First-principles data

[HSE06 on r2SCAN geometries] a-InGaZnO4, O atom (bonded to 1 In, 2 Ga and 1 Zn at 1.87 to 2.19 Å), pristine structure from quench run 6 (remark: such values missed their lab check; a learned potential made the glass; the sign means little, as η is near 1): nuclear quadrupole coupling constant C_Q of ¹⁷O = 2.28 MHz